CHF3 adsorbed on Si(111)-(1×1)-H with monolayer H termination of the top Si atoms, molecular adsorption, coverage 0.87 nm⁻² / HSE06-D3//r2SCAN+rVV10 (remark: not checked against measurements) / ΔE_ads (negative means binding) -0.14 eV